Calculated properties

crystal	space group	theory	remark	E_a(NH3(g) dissociative adsorption, RPBE) [eV]	RPBE activation energy for NH3* dissociation [eV]	NH3 dissociation TS energy (RPBE) [eV]	RPBE dissociative adsorption energy of NH3 (adjacent fragments) [eV]
Sc4AsTe3(201) surface	Cmmm, #65	RPBE	on (201), N next to Sc, H to As and Sc	0.82	1.49	0.823	0.79